Relaxed structures from a DFT study of interstitial O near the interface of amorphous ZrO2 on amorphous SiO2

They can include metastable forms and reference structures, such as a clean host or a free molecule. Learned potentials proposed many of the starting structures, and made any amorphous part.

A periodic cell (O151Si35Zr40, charge +1, net moment 1 μB), relaxed in r2SCAN:
226
Lattice="11 0 0 0 11 0 0 0 24.5741" pbc="T T T"
O 7.079 3.699 0.088
Zr 8.064 7.357 0.093
Si 8.044 2.383 0.184
Zr 3.308 10.759 0.25
O 0.789 8.714 0.526
O 1.231 3.3 0.566
O 7.091 1.248 0.907
Zr 4.345 7.577 0.903
O 9.342 2.807 1.102
Zr 10.646 4.654 1.182
O 6.258 8.004 1.184
O 1.626 0.283 1.312
Zr 10.808 10.36 1.33
O 9.077 8.752 1.359
Zr 7.282 10.092 1.425
O 8.739 5.919 1.557
O 4.019 0.865 1.897
O 3.407 9.253 1.955
O 9.048 0.132 2.09
Zr 2.281 2.145 2.089
O 0.633 5.939 2.342
O 4.196 3.358 2.495
O 3.463 6.687 2.515
Zr 5.697 1.951 2.724
O 5.914 10.772 2.942
O 0.228 1.579 2.997
O 7.418 3.006 3.009
O 0.214 9.121 3.008
Zr 9.283 1.915 3.149
Zr 7.882 4.998 3.219
O 7.514 8.974 3.223
O 9.839 4.144 3.271
Zr 1.715 7.687 3.289
Zr 9.378 8.206 3.37
O 1.689 3.591 3.453
Zr 3.78 10.471 3.56
Zr 3.929 5.018 3.704
O 5.947 5.441 3.697
O 2.6 1.041 3.97
Zr 0.367 5.053 4.411
O 8.37 6.613 4.41
O 8.14 0.565 4.476
O 10.927 7.155 4.518
O 5.324 1.708 4.649
O 2.764 8.815 4.586
O 2.199 6.026 4.666
Zr 6.824 9.944 4.782
Zr 1.184 2.042 5.035
O 4.843 10.122 5.228
O 10.006 2.309 5.276
O 9.164 9.122 5.287
O 3.874 3.877 5.404
O 7.623 4.336 5.503
O 0.354 0.152 5.631
O 6.25 8.095 5.577
O 4.475 6.283 5.682
Zr 6.523 6.114 5.793
O 1.255 3.908 5.893
Zr 9.332 0.359 6.084
O 10.151 5.305 6.131
Zr 4.204 8.369 6.237
Zr 9.775 7.324 6.313
Zr 4.484 2.186 6.42
O 2.451 1.618 6.703
Zr 9.031 3.601 6.693
Zr 2.772 5.181 6.692
O 7.39 10.371 7.001
O 8.263 1.738 7.145
O 8.05 6.62 7.161
O 0.452 8.098 7.211
Zr 0.989 10.115 7.2
O 2.917 9.744 7.346
O 5 0.536 7.584
O 3.17 7.042 7.583
O 5.911 2.932 7.729
O 7.803 9.318 7.727
O 9.976 10.466 7.806
O 3.414 3.697 8.039
O 5.136 8.752 8.02
O 0.032 2.976 8.145
O 1.242 5.509 8.11
O 5.799 5.756 8.234
Zr 6.745 1.112 8.499
O 8.781 4.162 8.647
Zr 1.87 2.238 8.657
O 1.148 0.335 8.809
Zr 1.644 7.397 8.923
Zr 7.788 6.026 9.119
Zr 4.006 10.375 9.065
Zr 5.084 4.032 9.396
Zr 10.847 4.609 9.357
O 9.803 6.489 9.351
Zr 4.882 7.376 9.464
O 3.496 1.367 9.622
O 3.158 8.545 9.742
O 8.487 1.162 9.77
O 0.407 8.909 9.755
O 6.03 10.512 9.786
Zr 10.194 10.759 9.833
O 6.928 7.613 9.938
O 3.744 5.798 10.063
O 6.041 2.239 10.192
O 1.414 3.527 10.421
O 6.864 4.657 10.378
O 1.055 6.239 10.622
Zr 8.033 2.962 10.749
O 9.073 9.289 10.792
O 9.878 3.784 11.07
Zr 10.393 7.636 11.067
Zr 7.054 9.379 11.144
O 10.945 0.948 11.162
O 4.024 3.661 11.209
O 5.084 8.342 11.429
O 3.82 10.593 11.441
Zr 4.206 1.667 11.601
Zr 2.592 5.072 11.646
O 8.905 6.622 12.034
Zr 0.257 2.627 12.09
O 7.395 10.893 12.334
Si 4.155 9.308 12.363
O 2.377 1.912 12.533
O 7.977 2.417 12.618
O 0.377 7.787 12.743
O 5.52 1.6 13.052
O 7.241 8.205 13.149
Si 7.08 1.197 13.225
O 1.029 4.351 13.188
O 3.486 5.92 13.199
O 2.921 8.671 13.189
Si 8.362 7.038 13.479
O 5.21 9.752 13.554
O 0.31 1.852 13.941
Si 1.857 1.423 14.025
O 2.034 10.857 14.165
O 7.69 5.842 14.326
Si 0.055 7.59 14.306
Si 6.152 8.683 14.317
O 9.447 7.776 14.44
O 9.651 4.172 14.453
Si 0.244 4.579 14.639
Si 4.324 6.051 14.572
O 5.351 7.326 14.602
Si 2.31 9.339 14.55
O 7.476 0.919 14.762
O 5.068 4.619 14.788
O 0.44 6.154 14.9
O 2.783 2.184 15.082
O 0.94 8.684 15.084
Si 8.395 4.763 15.323
O 7.037 9.394 15.47
O 3.386 9.273 15.751
O 7.223 3.797 15.922
O 3.474 6.292 15.949
Si 7.667 10.85 15.938
O 0.696 3.86 16.009
Si 5.606 3.906 16.15
O 4.947 2.45 16.446
O 9.21 10.884 16.454
Si 3.397 2.001 16.567
O 9.105 5.48 16.583
O 3.099 0.505 17.066
O 0.308 1.419 17.051
O 6.823 0.291 17.235
Si 3.361 9.934 17.226
Si 0.898 2.933 17.314
O 5.08 4.817 17.405
Si 4.217 6.205 17.398
O 2.502 2.915 17.564
O 5.34 7.348 17.635
Si 10.008 0.642 17.655
O 4.77 9.832 17.926
Si 8.94 5.722 18.163
O 2.363 9.088 18.172
O 9.147 1.797 18.436
O 7.646 6.575 18.447
Si 6.171 10.39 18.385
O 3.116 6.494 18.551
O 0.164 3.464 18.663
O 10.223 6.531 18.7
O 7.029 9.061 18.741
Si 6.456 7.544 18.791
O 10.367 10.564 18.813
O 8.713 4.331 18.943
Si 9.69 3.098 19.25
Si 2.602 7.887 19.244
O 5.977 0.292 19.69
O 1.219 7.601 19.96
Si 10.68 7.216 20.079
O 5.909 7.148 20.269
Si 9.877 10.186 20.313
O 3.638 8.382 20.407
O 9.865 8.576 20.437
O 8.402 10.747 20.656
Si 7.005 0.514 20.894
O 9.683 2.872 20.869
O 7.211 2.096 21.032
O 10.492 6.145 21.294
Si 4.721 7.555 21.287
O 10.89 10.89 21.374
Si 8.379 2.861 21.833
O 3.958 6.263 21.898
O 7.82 4.329 22.209
O 6.287 10.974 22.231
O 5.39 8.482 22.465
Si 0.417 0.338 22.822
O 0.998 1.869 22.81
Si 10.685 6.584 22.841
O 1.065 7.492 22.806
O 5.207 4.199 22.893
O 2.598 4.103 22.961
Si 3.883 5.127 23.064
O 1.71 10.284 23.148
Si 6.118 9.726 23.205
O 8.598 2.073 23.252
O 9.449 7.486 23.302
Si 6.698 4.611 23.353
Si 1.978 2.807 23.718
Si 1.597 8.68 23.727
O 6.774 6.147 23.764
O 10.766 5.368 23.924
O 7.516 9.354 23.948
O 10.425 0.056 24.045
O 3.185 8.63 24.07
O 3.105 1.809 24.339
O 3.911 5.902 24.481
O 5.282 10.243 24.523

A periodic cell (O151Si35Zr40, charge -1, net moment 1 μB), relaxed in r2SCAN:
226
Lattice="11 0 0 0 11 0 0 0 24.5741" pbc="T T T"
O 7.084 3.669 0.096
Zr 8.101 7.366 0.102
Si 8.059 2.342 0.181
Zr 3.286 10.746 0.243
O 0.76 8.653 0.463
O 1.28 3.259 0.554
O 7.087 1.186 0.843
Zr 4.365 7.583 0.932
O 9.392 2.775 1.03
Zr 10.669 4.663 1.149
O 1.577 0.274 1.286
O 8.823 5.761 1.26
O 6.29 8.006 1.263
Zr 10.794 10.282 1.288
O 9.066 8.695 1.443
Zr 7.32 10.092 1.517
O 3.954 0.847 1.884
O 3.393 9.227 1.938
O 9.111 0.165 2.04
Zr 2.243 2.136 2.137
O 0.599 5.974 2.376
O 4.157 3.308 2.463
O 3.434 6.671 2.494
Zr 5.68 1.919 2.661
O 7.424 2.911 2.798
Zr 7.817 4.917 2.924
O 5.865 10.799 2.936
O 0.294 1.643 3.049
O 0.264 9.11 3.002
Zr 9.335 1.948 3.172
O 9.85 4.162 3.156
Zr 1.72 7.655 3.298
O 5.869 5.425 3.442
O 7.652 9.246 3.384
O 1.729 3.667 3.457
Zr 9.404 8.304 3.552
Zr 3.726 10.456 3.568
Zr 3.862 4.97 3.672
O 2.642 1.093 4.032
O 8.281 6.642 3.989
Zr 0.292 5.072 4.432
O 8.284 0.641 4.461
O 5.485 1.747 4.639
O 10.945 7.157 4.648
O 2.78 8.806 4.563
O 2.195 6.029 4.676
O 7.719 4.349 4.939
Zr 6.746 10.175 4.929
Zr 1.161 2.115 5.084
O 9.999 2.477 5.262
O 4.747 10.258 5.264
O 3.85 3.867 5.397
Zr 6.626 6.226 5.414
O 6.183 8.224 5.372
O 9.336 9.046 5.506
O 0.324 0.258 5.635
O 4.577 6.261 5.669
O 1.229 3.99 5.915
Zr 9.294 0.483 6.206
O 10.04 5.352 6.185
Zr 4.482 2.155 6.33
Zr 4.246 8.38 6.252
Zr 8.744 3.781 6.576
Zr 9.988 7.385 6.561
O 2.438 1.649 6.721
Zr 2.794 5.241 6.707
O 7.425 10.65 6.82
O 7.957 7.077 7.006
O 7.151 5.123 7.128
O 3.009 9.812 7.21
Zr 1.115 10.248 7.164
O 8.374 1.917 7.264
O 0.624 8.253 7.348
O 4.935 0.562 7.579
O 3.174 7.084 7.602
O 5.918 2.837 7.661
O 10.139 10.582 7.904
O 5.161 8.745 7.997
O 3.394 3.762 8.063
O 1.206 5.604 8.074
O 0.142 2.914 8.247
Zr 6.807 0.938 8.359
Zr 1.942 2.3 8.722
O 8.87 4.17 8.683
O 5.412 5.745 8.766
O 1.577 0.25 8.884
Zr 7.622 5.955 8.989
Zr 3.883 10.545 9.015
O 9.672 6.597 9.123
Zr 1.707 7.399 9.1
Zr 10.814 4.635 9.291
Zr 5.118 3.824 9.385
Zr 4.82 7.511 9.533
O 8.494 0.997 9.747
O 3.671 1.618 9.702
O 3.119 8.795 9.695
O 6.002 10.48 9.722
O 6.903 7.625 9.929
O 0.395 8.865 9.931
Zr 10.255 10.692 9.903
O 6.127 2.171 10.235
O 6.948 4.536 10.315
O 3.229 6.334 10.294
O 1.45 3.593 10.488
Zr 8.124 2.876 10.612
O 0.756 6.136 10.607
O 9.033 9.299 10.817
Zr 10.227 7.538 11.005
O 0.03 1.023 11.088
O 9.899 3.826 11.06
Zr 7.011 9.408 11.086
O 4.056 3.873 11.2
O 5.036 8.469 11.49
O 3.852 10.783 11.54
Zr 4.262 1.828 11.689
Zr 2.486 5.178 11.698
O 8.739 6.579 12.001
Zr 0.249 2.698 12.068
Si 4.12 9.451 12.409
O 7.265 10.874 12.366
O 8.154 2.333 12.525
O 2.408 2.049 12.597
O 0.294 7.614 12.687
O 5.622 1.792 13.109
O 7.137 8.217 13.145
O 2.829 8.786 13.135
Si 7.149 1.245 13.197
O 0.922 4.413 13.26
O 3.379 5.959 13.337
Si 8.233 7.025 13.441
O 5.106 9.815 13.685
O 0.283 1.907 13.94
Si 1.831 1.513 14.044
Si 10.962 7.57 14.249
O 2.017 10.948 14.203
O 7.571 5.833 14.305
Si 6.099 8.725 14.335
O 9.352 7.746 14.376
Si 2.194 9.4 14.505
O 9.585 4.231 14.601
O 7.554 0.96 14.742
Si 0.182 4.629 14.717
Si 4.269 6.097 14.662
O 5.296 7.375 14.673
O 5.02 4.662 14.879
O 0.784 8.769 14.946
O 0.368 6.208 15.007
O 2.74 2.239 15.146
Si 8.295 4.848 15.372
O 7.045 9.427 15.453
O 3.203 9.24 15.758
Si 7.696 10.873 15.903
O 7.184 3.826 15.987
O 0.664 3.901 16.084
O 3.49 6.332 16.088
Si 5.571 3.913 16.209
O 9.239 10.866 16.431
O 4.941 2.439 16.47
Si 3.391 2.007 16.6
O 8.872 5.716 16.609
O 0.328 1.412 17.049
O 3.143 0.503 17.095
O 6.866 0.312 17.218
Si 3.362 9.923 17.203
Si 0.903 2.928 17.346
O 5.042 4.761 17.507
Si 4.292 6.21 17.495
Si 10.027 0.621 17.635
O 2.503 2.906 17.617
O 5.536 7.235 17.66
O 4.846 9.747 17.739
Si 8.949 5.756 18.209
O 2.426 9.156 18.269
Si 6.188 10.366 18.317
O 9.155 1.76 18.421
O 0.186 3.405 18.721
O 10.317 6.476 18.662
O 3.255 6.589 18.679
O 7.076 9.069 18.714
O 8.74 4.286 18.825
O 10.385 10.537 18.787
O 7.784 6.604 18.858
Si 6.531 7.555 18.891
Si 9.683 3.064 19.237
Si 2.645 7.955 19.338
O 5.938 0.225 19.649
O 1.231 7.619 19.953
Si 10.701 7.199 20.054
O 5.859 7.253 20.326
Si 9.873 10.165 20.285
O 9.859 8.551 20.386
O 3.6 8.466 20.559
O 8.392 10.73 20.607
Si 6.975 0.463 20.857
O 9.619 2.864 20.851
O 7.162 2.052 20.995
O 10.503 6.128 21.259
O 10.884 10.871 21.342
Si 4.694 7.59 21.385
Si 8.316 2.83 21.818
O 3.947 6.258 21.919
O 7.772 4.301 22.197
O 6.277 10.905 22.194
O 5.405 8.444 22.578
O 1.083 7.498 22.727
Si 0.41 0.311 22.802
O 0.974 1.85 22.794
Si 10.727 6.554 22.813
O 5.204 4.198 22.922
O 2.609 4.076 22.951
Si 3.874 5.118 23.092
O 1.706 10.261 23.117
O 8.549 2.034 23.219
O 9.476 7.432 23.292
Si 6.135 9.725 23.261
Si 6.696 4.609 23.383
Si 1.994 2.764 23.698
Si 1.606 8.656 23.69
O 6.771 6.145 23.794
O 10.906 5.335 23.857
O 7.539 9.371 23.988
O 10.404 10.999 23.998
O 3.183 8.607 24.062
O 3.133 1.732 24.217
O 3.901 5.901 24.499
O 5.264 10.239 24.541

A periodic cell (O151Si35Zr40, charge -1, net moment 1 μB), relaxed in r2SCAN:
226
Lattice="11 0 0 0 11 0 0 0 24.5741" pbc="T T T"
O 7.096 3.671 0.113
Zr 8.111 7.364 0.105
Si 8.066 2.338 0.191
Zr 3.296 10.739 0.246
O 0.772 8.652 0.468
O 1.294 3.254 0.557
O 7.09 1.181 0.844
Zr 4.375 7.578 0.936
O 9.401 2.768 1.038
Zr 10.679 4.655 1.15
O 1.587 0.27 1.287
O 8.834 5.757 1.259
O 6.3 8.004 1.27
Zr 10.802 10.281 1.295
O 9.072 8.694 1.442
Zr 7.322 10.086 1.515
O 3.963 0.84 1.886
O 3.4 9.22 1.94
O 9.115 0.16 2.041
Zr 2.251 2.129 2.14
O 0.608 5.968 2.375
O 4.162 3.301 2.466
O 3.441 6.665 2.497
Zr 5.686 1.912 2.665
O 7.431 2.902 2.801
Zr 7.825 4.909 2.921
O 5.871 10.791 2.938
O 0.3 1.631 3.049
O 0.269 9.105 3.005
Zr 9.34 1.94 3.176
O 9.858 4.156 3.156
Zr 1.725 7.648 3.298
O 5.875 5.415 3.44
O 7.656 9.239 3.382
O 1.732 3.658 3.458
Zr 9.408 8.297 3.55
Zr 3.732 10.448 3.571
Zr 3.867 4.963 3.675
O 2.649 1.086 4.035
O 8.285 6.636 3.985
Zr 0.297 5.065 4.433
O 8.287 0.632 4.462
O 5.489 1.739 4.641
O 10.949 7.15 4.646
O 2.785 8.799 4.564
O 2.199 6.022 4.676
O 7.728 4.343 4.935
Zr 6.752 10.165 4.93
Zr 1.165 2.107 5.085
O 10.004 2.468 5.262
O 4.753 10.248 5.265
O 3.853 3.857 5.398
Zr 6.63 6.216 5.41
O 6.187 8.214 5.371
O 9.336 9.039 5.503
O 0.326 0.249 5.634
O 4.58 6.251 5.666
O 1.233 3.983 5.915
Zr 9.297 0.475 6.206
O 10.046 5.345 6.184
Zr 4.483 2.144 6.331
Zr 4.25 8.37 6.253
Zr 8.75 3.772 6.575
Zr 9.989 7.378 6.558
O 2.439 1.638 6.721
Zr 2.796 5.232 6.709
O 7.429 10.64 6.821
O 7.961 7.061 7.004
O 7.147 5.106 7.123
O 3.012 9.803 7.211
Zr 1.117 10.238 7.162
O 8.374 1.909 7.261
O 0.624 8.244 7.347
O 4.939 0.551 7.581
O 3.17 7.077 7.596
O 5.918 2.827 7.66
O 10.14 10.571 7.902
O 5.164 8.731 7.998
O 3.394 3.751 8.062
O 1.206 5.596 8.077
O 0.14 2.908 8.241
Zr 6.81 0.927 8.359
Zr 1.939 2.29 8.721
O 8.869 4.163 8.678
O 5.412 5.738 8.761
O 1.574 0.239 8.883
Zr 7.62 5.946 8.982
Zr 3.885 10.535 9.017
O 9.668 6.585 9.131
Zr 1.706 7.391 9.103
Zr 10.813 4.629 9.29
Zr 5.119 3.816 9.38
Zr 4.822 7.501 9.537
O 8.495 0.991 9.745
O 3.668 1.605 9.698
O 3.122 8.785 9.697
O 6.006 10.467 9.725
O 6.905 7.609 9.938
O 0.392 8.855 9.928
Zr 10.256 10.68 9.9
O 6.125 2.16 10.233
O 6.948 4.528 10.311
O 3.229 6.321 10.282
O 1.449 3.583 10.478
Zr 8.121 2.866 10.612
O 0.754 6.131 10.616
O 9.028 9.291 10.812
Zr 10.22 7.532 11.009
O 0.033 1.012 11.083
O 9.897 3.817 11.056
Zr 7.009 9.396 11.093
O 4.059 3.862 11.193
O 5.038 8.457 11.496
O 3.857 10.772 11.537
Zr 4.264 1.818 11.684
Zr 2.489 5.165 11.69
O 8.751 6.581 12.044
Zr 0.248 2.688 12.06
Si 4.124 9.444 12.412
O 7.269 10.865 12.37
O 8.147 2.324 12.525
O 2.41 2.041 12.588
O 0.283 7.666 12.686
O 5.619 1.781 13.108
O 2.832 8.783 13.139
Si 7.146 1.236 13.199
O 0.94 4.408 13.232
O 7.136 8.216 13.172
O 3.394 5.962 13.313
Si 8.244 7.039 13.48
O 5.108 9.813 13.687
O 0.286 1.91 13.935
Si 1.835 1.515 14.039
Si 10.965 7.588 14.249
O 2.009 10.949 14.198
O 7.592 5.856 14.366
O 9.359 7.778 14.405
Si 6.093 8.728 14.356
O 9.585 4.204 14.518
Si 2.203 9.404 14.509
O 7.546 0.958 14.747
Si 0.176 4.624 14.678
Si 4.262 6.096 14.651
O 5.287 7.377 14.697
O 5.019 4.664 14.869
O 0.36 6.202 14.962
O 0.805 8.76 14.968
O 2.744 2.25 15.135
Si 8.326 4.804 15.36
O 7.032 9.437 15.479
O 3.223 9.265 15.752
Si 7.703 10.88 15.916
O 7.182 3.819 15.983
O 0.649 3.906 16.051
O 3.441 6.313 16.056
Si 5.568 3.928 16.207
O 9.253 10.885 16.428
O 4.92 2.463 16.496
Si 3.366 2.028 16.604
O 9.022 5.56 16.604
O 3.07 0.528 17.095
O 0.314 1.444 17.062
Si 3.354 9.954 17.197
O 6.914 0.335 17.251
Si 0.879 2.965 17.336
O 5.054 4.816 17.488
Si 4.207 6.212 17.483
Si 10.013 0.653 17.643
O 2.48 2.947 17.607
O 5.346 7.341 17.707
O 4.845 9.865 17.713
Si 8.935 5.75 18.191
O 2.447 9.137 18.25
Si 6.185 10.415 18.338
O 9.142 1.806 18.418
O 7.673 6.611 18.573
O 0.151 3.47 18.697
O 3.125 6.517 18.652
O 10.248 6.536 18.687
O 7.013 9.084 18.757
O 10.361 10.57 18.8
O 8.706 4.339 18.933
Si 6.459 7.567 18.855
Si 9.668 3.099 19.254
Si 2.622 7.927 19.316
O 5.932 0.28 19.665
O 1.197 7.687 19.958
Si 10.674 7.239 20.072
O 5.909 7.178 20.326
Si 9.857 10.194 20.299
O 9.82 8.581 20.413
O 3.639 8.405 20.499
O 8.382 10.771 20.619
Si 6.966 0.501 20.878
O 9.635 2.857 20.864
O 7.159 2.087 21.024
O 10.503 6.147 21.262
O 10.884 10.883 21.35
Si 4.726 7.554 21.361
Si 8.334 2.842 21.837
O 3.966 6.241 21.92
O 7.806 4.317 22.226
O 6.273 10.924 22.209
O 5.416 8.45 22.537
O 1.1 7.486 22.736
Si 0.418 0.309 22.81
O 0.986 1.846 22.801
Si 10.74 6.549 22.821
O 5.224 4.189 22.931
O 2.626 4.067 22.954
Si 3.891 5.107 23.098
O 1.713 10.254 23.117
O 8.561 2.035 23.231
O 9.495 7.43 23.306
Si 6.139 9.719 23.251
Si 6.711 4.611 23.399
Si 2.008 2.758 23.703
Si 1.617 8.65 23.695
O 6.769 6.149 23.806
O 10.915 5.321 23.854
O 7.542 9.361 23.978
O 10.413 10.996 24.005
O 3.196 8.601 24.063
O 3.147 1.724 24.218
O 3.913 5.895 24.502
O 5.27 10.217 24.539

A periodic cell (O151Si35Zr40, net moment 2 μB), relaxed in r2SCAN:
226
Lattice="11 0 0 0 11 0 0 0 24.5741" pbc="T T T"
O 7.074 3.657 0.123
Zr 8.092 7.363 0.104
Si 8.056 2.334 0.186
Zr 3.279 10.743 0.22
O 0.762 8.636 0.484
O 1.264 3.262 0.551
O 7.088 1.178 0.863
Zr 4.367 7.578 0.906
O 9.389 2.77 1.037
Zr 10.657 4.654 1.137
O 1.585 0.257 1.311
O 8.822 5.756 1.261
O 6.286 8.018 1.276
Zr 10.793 10.275 1.297
O 9.05 8.685 1.469
Zr 7.315 10.077 1.526
O 3.959 0.851 1.865
O 3.388 9.218 1.92
O 9.114 0.152 2.064
Zr 2.246 2.14 2.116
O 0.599 5.976 2.376
O 4.17 3.302 2.463
O 3.434 6.663 2.479
Zr 5.69 1.915 2.643
O 7.428 2.907 2.813
Zr 7.815 4.914 2.913
O 5.85 10.792 2.928
O 0.3 1.651 3.047
O 0.259 9.099 3.017
Zr 9.338 1.945 3.174
O 9.85 4.165 3.16
Zr 1.69 7.62 3.243
O 5.871 5.423 3.437
O 7.633 9.251 3.426
O 1.742 3.67 3.452
Zr 3.72 10.465 3.518
Zr 9.393 8.313 3.581
Zr 3.861 4.968 3.659
O 2.658 1.103 4.025
O 8.258 6.65 3.988
Zr 0.291 5.062 4.44
O 8.282 0.642 4.476
O 2.795 8.774 4.538
O 5.52 1.707 4.641
O 2.19 6.03 4.67
O 10.933 7.142 4.655
O 7.714 4.358 4.939
Zr 6.718 10.219 4.933
Zr 1.168 2.112 5.072
O 4.707 10.264 5.247
O 10.006 2.473 5.264
O 3.864 3.853 5.4
Zr 6.636 6.229 5.403
O 6.144 8.244 5.421
O 9.359 9.044 5.543
O 0.336 0.247 5.62
O 4.559 6.26 5.619
O 1.248 3.984 5.916
Zr 4.172 8.358 6.098
Zr 9.308 0.463 6.207
O 10.044 5.337 6.201
Zr 4.483 2.124 6.301
Zr 8.736 3.774 6.566
Zr 10.018 7.377 6.585
O 2.433 1.618 6.72
Zr 2.814 5.235 6.696
O 7.423 10.637 6.83
O 7.965 7.083 6.984
O 7.141 5.13 7.124
O 3.048 9.756 7.229
Zr 1.166 10.29 7.165
O 8.381 1.906 7.26
O 0.658 8.289 7.348
O 4.922 0.56 7.606
O 5.909 2.828 7.642
O 3.249 7.098 7.617
O 10.208 10.624 7.919
O 1.219 5.651 8.038
O 5.076 8.797 8.036
O 3.382 3.768 8.069
O 0.166 2.927 8.245
Zr 6.816 0.948 8.36
Zr 1.96 2.316 8.738
O 8.872 4.168 8.675
O 5.398 5.729 8.785
O 1.685 0.25 8.9
Zr 7.619 5.947 8.976
O 9.673 6.61 9.09
Zr 1.709 7.421 9.088
Zr 3.881 10.591 9.066
Zr 10.824 4.646 9.27
Zr 5.116 3.789 9.386
Zr 4.797 7.449 9.627
O 8.511 0.991 9.739
O 3.707 1.681 9.734
O 3.155 8.792 9.691
O 6.026 10.45 9.699
O 6.872 7.64 9.875
O 0.409 8.871 9.943
Zr 10.245 10.697 9.92
O 6.161 2.159 10.212
O 6.949 4.533 10.308
O 3.216 6.338 10.327
O 1.454 3.602 10.494
Zr 8.143 2.885 10.594
O 0.758 6.14 10.574
O 9.033 9.289 10.816
O 9.909 3.852 11.041
Zr 10.237 7.527 11.002
O 0.058 1.038 11.059
Zr 7.021 9.399 11.102
O 4.07 3.893 11.226
O 5.039 8.458 11.515
O 3.883 10.791 11.521
Zr 4.254 1.859 11.737
Zr 2.47 5.17 11.736
O 8.706 6.601 11.96
Zr 0.231 2.706 12.073
O 7.258 10.893 12.335
Si 4.127 9.465 12.42
O 8.205 2.324 12.504
O 2.399 2.059 12.61
O 0.308 7.556 12.678
O 5.659 1.827 13.104
O 7.133 8.228 13.141
O 2.825 8.808 13.125
Si 7.18 1.259 13.187
O 0.917 4.414 13.265
O 3.367 5.97 13.353
Si 8.223 7.022 13.42
O 5.113 9.832 13.689
O 0.264 1.912 13.937
Si 1.813 1.521 14.059
Si 10.964 7.554 14.242
O 2.003 10.956 14.194
O 7.565 5.827 14.276
O 9.353 7.735 14.343
Si 6.101 8.734 14.344
Si 2.182 9.409 14.502
O 9.581 4.242 14.605
O 7.587 0.951 14.722
Si 0.177 4.629 14.734
Si 4.265 6.106 14.679
O 5.292 7.386 14.671
O 5.011 4.67 14.882
O 0.768 8.775 14.916
O 0.372 6.207 15.021
O 2.728 2.244 15.154
Si 8.283 4.859 15.368
O 7.06 9.43 15.448
O 3.183 9.244 15.755
Si 7.715 10.876 15.9
O 7.178 3.829 15.976
O 0.658 3.896 16.094
O 3.494 6.344 16.104
Si 5.566 3.915 16.21
O 9.253 10.864 16.432
O 4.936 2.44 16.462
Si 3.388 2.009 16.609
O 8.841 5.745 16.6
O 3.139 0.503 17.096
O 0.333 1.412 17.057
O 6.875 0.325 17.204
Si 3.365 9.924 17.202
Si 0.902 2.927 17.363
O 5.04 4.758 17.512
Si 4.297 6.211 17.512
Si 10.033 0.618 17.643
O 2.503 2.91 17.626
O 5.546 7.23 17.669
O 4.862 9.749 17.699
Si 8.942 5.763 18.202
O 2.445 9.157 18.28
Si 6.194 10.371 18.297
O 9.156 1.754 18.427
O 0.183 3.403 18.736
O 10.318 6.472 18.651
O 3.266 6.591 18.699
O 7.088 9.077 18.694
O 8.736 4.283 18.796
O 10.389 10.534 18.793
O 7.791 6.606 18.882
Si 6.542 7.565 18.895
Si 9.674 3.066 19.237
Si 2.648 7.956 19.352
O 5.934 0.224 19.631
Si 10.696 7.196 20.044
O 1.226 7.622 19.951
O 5.869 7.289 20.335
Si 9.863 10.157 20.284
O 9.848 8.544 20.383
O 3.591 8.465 20.585
O 8.384 10.729 20.601
Si 6.963 0.455 20.847
O 9.592 2.877 20.851
O 7.141 2.043 21.01
O 10.495 6.124 21.251
Si 4.696 7.587 21.393
O 10.864 10.859 21.356
Si 8.294 2.828 21.823
O 3.96 6.24 21.91
O 7.75 4.297 22.221
O 6.264 10.876 22.177
O 5.401 8.416 22.614
O 1.064 7.496 22.733
Si 0.389 0.307 22.809
O 0.951 1.846 22.797
Si 10.712 6.547 22.804
O 2.59 4.073 22.941
O 5.186 4.18 22.953
Si 3.859 5.11 23.086
O 1.687 10.259 23.134
O 8.538 2.03 23.225
O 9.46 7.421 23.292
Si 6.131 9.716 23.263
Si 6.676 4.597 23.409
Si 1.971 2.767 23.689
Si 1.592 8.648 23.697
O 6.746 6.13 23.84
O 10.891 5.329 23.854
O 7.535 9.372 24
O 10.395 10.996 24.018
O 3.173 8.607 24.053
O 3.105 1.738 24.23
O 3.87 5.901 24.491
O 5.256 10.241 24.537
